DFT (PBEsol) predicts that NaYO2 (space group P6_3/mmc, no. 194) (at 10 GPa) has an elastic constant C33 of 198.0 GPa, an elastic constant C44 of 31.87 GPa, a Poisson's ratio (Hill average) of 0.300, a longitudinal speed of sound in a polycrystal of 6.691 km/s, a transverse speed of sound in a polycrystal of 3.575 km/s and an elastic Debye temperature of 510.9 K.

rVV10 predicts that TiNb3S4Se4 (space group P3m1, no. 156) has an elastic constant C33 of 47.32 GPa, an elastic constant C44 of 5.02 GPa and a Poisson's ratio (Hill average) of 0.310.

hybrid DFT (HSE06) gives KHF2 (space group P6_3/mmc, no. 194) (on the lattice of TlHF2) an elastic constant C33 of 29.54 GPa, an elastic constant C44 of 4.50 GPa, a Poisson's ratio (Hill average) of 0.211, a longitudinal speed of sound in a polycrystal of 3.254 km/s, a transverse speed of sound in a polycrystal of 1.969 km/s and an elastic Debye temperature of 237.3 K.

HISS predicts that Ta3CrAl2C2 (space group P3m1, no. 156) has an elastic constant C33 of 351.0 GPa, an elastic constant C44 of 181.7 GPa, a Poisson's ratio (Hill average) of 0.235, a longitudinal speed of sound in a polycrystal of 6.149 km/s, a transverse speed of sound in a polycrystal of 3.619 km/s and an elastic Debye temperature of 504.5 K.

DFT (r2SCAN) predicts that Zr3PtNiCuAl3 (space group P-6, no. 174) has an elastic constant C33 of 189.4 GPa, an elastic constant C44 of 100.5 GPa, a Poisson's ratio (Hill average) of 0.296, a longitudinal speed of sound in a polycrystal of 5.694 km/s, a transverse speed of sound in a polycrystal of 3.064 km/s and an elastic Debye temperature of 398.6 K.

BEEF-vdW predicts that Ca3Cu2Zn2P4 (space group P-3m1) has an elastic constant C33 of 104.3 GPa, an elastic constant C44 of 36.50 GPa, a Poisson's ratio (Hill average) of 0.217, a longitudinal speed of sound in a polycrystal of 5.709 km/s, a transverse speed of sound in a polycrystal of 3.432 km/s and an elastic Debye temperature of 421.6 K.

DFT (r2SCAN) gives SrLi4Ge3 (space group P4/mmm, no. 123) an elastic constant C33 of 45.45 GPa, an elastic constant C44 of 21.10 GPa, a Poisson's ratio (Hill average) of 0.239, a longitudinal speed of sound in a polycrystal of 4.173 km/s, a transverse speed of sound in a polycrystal of 2.443 km/s and an elastic Debye temperature of 292.4 K.

DFT (r2SCAN) gives Mg2AuAlTe4 (space group I-42m, no. 121) (on the lattice of Mg2AgAlTe4) an elastic constant C33 of 55.20 GPa, an elastic constant C44 of 21.44 GPa, a Poisson's ratio (Hill average) of 0.330, a longitudinal speed of sound in a polycrystal of 3.572 km/s, a transverse speed of sound in a polycrystal of 1.800 km/s and an elastic Debye temperature of 188.9 K.